1. vacuum-separated ZrO2 (111) slab containing 8 cation planes and constructed from the non-centrosymmetric orthorhombic structure (space group Pca2_1), polar axis c, bare: LDA on r²SCAN+rVV10 geometries (remark: not checked against measurements; includes the effect of the field from its faces' net charge) excess energy per surface area (mean of both faces, relative to the crystal) 1.627 J/m², energy relative to the bulk monoclinic (P21/c) phase 330.5 meV per cation
2. a free-standing (011) film of 8 cation layers cut from polar orthorhombic (Pca21) Hf0.5Zr0.5O2, polar axis c, Hf and Zr in alternate planes, at -3% biaxial strain, bare, faces named by its polarization as cut: r²SCAN+rVV10 (remark: not checked against measurements; the film left that phase as it relaxed, and what it became depends on the search) excess energy per surface area (mean of both faces, relative to the equally strained crystal) 1.568 J/m², energy relative to the bulk monoclinic (P21/c) phase without strain 546.8 meV per cation, vacuum level at the polarization's positive face minus that at its negative face 0.00 eV
3. free-standing (112) slab of tetragonal (P42/nmc) HfO2 with 4 cation layers, indexed on a 3.6 × 3.6 × 5.2 Å cell, bare: r²SCAN on r²SCAN+rVV10 geometries (remark: not checked against measurements; the film left that phase as it relaxed, and what it became depends on the search) excess energy per surface area (mean of both faces, relative to the crystal) 1.508 J/m², energy relative to the bulk monoclinic (P21/c) phase 1003.2 meV per cation, magnitude of the difference between its faces' vacuum levels 0.00 eV